Task: estimate the PBEsol ΔSCF on r2SCAN+rVV10 geometries result for a Hf atom (in C12H27HfO3; bonded to 3 O, and to 2 O of the surface) of the adsorbed product of the step O-H* + Hf(OtBu)4 → O-Hf(OtBu)3* + tBuOH on hydroxylated m-HfO2(-111) slab with 2.3 singly coordinated and 2.3 bridge-bonded OH groups per nm² of surface (adsorbed at an areal density of 0.76/nm²) (remark: its lab check passed, but had no case like this; the product may have lower forms; less sure for a transition metal in a compound).
Answer: core-level Hf 4f7/2 binding-energy shift (relative to the substrate's own line) 0.05 eV